Calculated properties

With RPBE, we obtain for interstitially dissolved oxygen at the asymmetric 70° boundary between (10 -6 -4 1) and (8 -6 -2 -9) facing planes in hcp ruthenium (site 85 of 137, sorted from most to least stable with an ML potential, 0.99 solute atoms nm⁻²) (remark: not checked against measurements) a segregation energy E_seg, referenced to the lowest-energy site in bulk Ru (negative means segregation is favorable) of -0.83 eV.